Computed values

ordered Mg0.25Cd0.75O [Pm-3m, No. 221] | SevenNet-l3i5 (machine-learned potential) (remark: doubtful: the cell and its end members may not have kept one structure) | MgO–CdO mixing energy (Fm-3m endmembers as reference): 95.03 meV atom⁻¹